At the r²SCAN+rVV10 level, the band of the antisymmetric C-H stretch of CH2 bonded to C and O (mixed with the antisymmetric C-H stretch of CH3 bonded to C; one mode per cell) at the reacting site after the step O-H* + SiMe3(OEt) → O-SiMe2(OEt)* + CH4 on amorphous SiO2 with 4.1 OH per nm² (1.5 nm² cell) (remark: one small patch, and a learned potential made the glass; the product may have lower forms) shows an average length of the stretching bonds of 1.093 angstrom and a longitudinal interatomic force constant (Cartesian IFC) of the bond of 29.8 eV/Å².